DFT results

anatase-type TiO2 with Ti-site co-doping by 1 Sr and 2 Ta per 8 formula units, lowest-energy configuration found, zero stress, space group P1, axes of the ideal anatase cell with a ≤ b
functional: r2SCAN+rVV10
remark: this method missed its lab check; the cell is polar, so this may be a frozen ferroelectric's response
frequency of the soft mode polarized along c: 337 1/cm
fractional soft-mode contribution to ε_ion along a: 0.15
soft-mode fraction of the ionic dielectric tensor component ε_ion,cc: 0.12